Calculated properties

With TASK, we obtain for CsBaSrO$_6$I in R3, no. 146 (remark: doubtful) a directionally averaged hole effective mass (harmonic mean) of 3.722 m0.
Calculations on BaCa$_5$HfO$_8$ in Immm, no. 71 with HLE17 (remark: doubtful) yield a directionally averaged hole effective mass (harmonic mean) of 1.252 m0.